Computed values

HfZrPd2Cu2Al2 in P-4m2
functional: DFT-PBEsol
DOS within ~0.4 eV of E_F: 0.413 states/eV per atom

orthorhombic VCr5 in Cmmm, no. 65, v_Cr× defect (next to 8 Cr), 24-atom supercell
functional: vdW-DF-C09
DOS within ~0.4 eV of E_F: 0.785 states/eV per atom

orthorhombic Pd13Ag3 in Amm2, no. 38, Li_Pd defect (site 5 of 7), 1 out of 26
functional: r²SCAN+D3(BJ)-ATM
DOS within ~0.4 eV of E_F: 1.253 states/eV per atom

monoclinic Mn6N in C2/m, no. 12, Mn_N× defect, 28-atom supercell
functional: DFT (LDA)
DOS within ~0.4 eV of E_F: 1.171 states/eV per atom

rhombohedral Y2CrFe in R3m, no. 160, Ni_Cr defect, 1 out of 7
functional: DFT-HSE06
DOS within ~0.4 eV of E_F: 0.625 states/eV per atom

triclinic FePdNi3 in P-1, no. 2
functional: r²SCAN-L
DOS within ~0.4 eV of E_F: 0.899 states/eV per atom
DOS spin polarization near E_F: -63.40 %
largest atomic spin magnetic moment: 2.964 μ_B

tetragonal Hf2Si in I4/mcm, no. 140
functional: DFT-r2SCAN
DOS within ~0.4 eV of E_F: 0.399 states/eV per atom

cubic IrIn2 in Fm-3m, no. 225, Ir_i× defect, 24-atom supercell
functional: r²SCAN-L
DOS within ~0.4 eV of E_F: 0.431 states/eV per atom

cubic MgTaRu2 in Fm-3m, no. 225, Mg_Ta× defect, 32-atom supercell
functional: DFT-PBEsol
DOS within ~0.4 eV of E_F: 0.767 states/eV per atom

trigonal NbS in P-3m1, no. 164
functional: WC
DOS within ~0.4 eV of E_F: 0.627 states/eV per atom

trigonal Ru3Ir in P3m1, no. 156, Pt_Ir defect (site 2 of 3), Pt doping level: 16.7%
functional: DFT-r2SCAN
remark: doubtful: differences from other cells or methods may come from unequal k-meshes, smearings or other settings
DOS within ~0.4 eV of E_F: 0.855 states/eV per atom

tetragonal MgNiSi in P4/nmm, no. 129, Al_Ni defect, 1 out of 8
functional: r²SCAN+rVV10
DOS within ~0.4 eV of E_F: 0.446 states/eV per atom

rhombohedral Ca2PtAl3 in R-3m, no. 166, C_i× defect, 24-atom supercell
functional: r²SCAN+SOC
DOS within ~0.4 eV of E_F: 0.407 states/eV per atom

tetragonal Mg5Sc4 in I4/mmm, no. 139, In_Mg defect (next to 8 Mg and 4 Sc), In doping level: 20%
functional: DFT-r2SCAN
DOS within ~0.4 eV of E_F: 0.821 states/eV per atom

Ta2WSe2Te4 in P3m1, neutral Ta vacancy (site 1 of 2), 36-atom cell
functional: DFT-HSE06
remark: doubtful: the cells may differ in a second way, such as a distortion that only some of them made, so their differences needn't come from the stated change
DOS within ~0.4 eV of E_F: 0.296 states/eV per atom

Ti2ZnN in P63/mmc, Bi substituting for Zn, 1 in 8
functional: SCAN+rVV10
DOS within ~0.4 eV of E_F: 0.440 states/eV per atom

orthorhombic Sr4Fe4O11 in Cmmm, no. 65, Cl_O defect (site 2 of 3), 1 out of 22
functional: DFT-r2SCAN
remark: not the ground state
DOS within ~0.4 eV of E_F: 0.218 states/eV per atom
DOS spin polarization near E_F: -57.47 %
total spin magnetic moment of the cell: 35.18 μ_B
largest atomic spin magnetic moment: 3.825 μ_B

Fe3Ge in Pm-3m, Si substituting for Ge, 25% Si
functional: DFT-PBEsol
DOS within ~0.4 eV of E_F: 0.938 states/eV per atom
DOS spin polarization near E_F: -51.73 %
total spin magnetic moment of the cell: 24.83 μ_B
largest atomic spin magnetic moment: 2.083 μ_B

rhombohedral MnFeBr4 in R-3m, no. 166
functional: rVV10
DOS within ~0.4 eV of E_F: 0.451 states/eV per atom
DOS spin polarization near E_F: -90.16 %
largest atomic spin magnetic moment: 4.512 μ_B

monoclinic RuCo2CuAl4 in C2/m, no. 12, Ni_Co defect, 1 out of 8
functional: DFT-PBEsol
DOS within ~0.4 eV of E_F: 0.416 states/eV per atom

In2Al in Fddd
functional: r²SCAN+rVV10
remark: doubtful
DOS within ~0.4 eV of E_F: 0.381 states/eV per atom

tetragonal AgSn2 in I4/mmm, no. 139
functional: HSE03
DOS within ~0.4 eV of E_F: 0.362 states/eV per atom

tetragonal Sc3CoIn2 in P4/mmm, no. 123
functional: DFT-r2SCAN
DOS within ~0.4 eV of E_F: 0.402 states/eV per atom
DOS spin polarization near E_F: 3.92 %
largest atomic spin magnetic moment: 1.584 μ_B

tetragonal CrTi2ZrN4 in I4/mmm, no. 139, V_Cr× defect, 32-atom supercell
functional: DFT-PBEsol
DOS within ~0.4 eV of E_F: 0.396 states/eV per atom
DOS spin polarization near E_F: 11.15 %
total spin magnetic moment of the cell: 6.798 μ_B
largest atomic spin magnetic moment: 2.060 μ_B